Zr2Te (P-3m1, No. 164) was studied in r²SCAN, where its formation energy equals -0.56 eV per atom.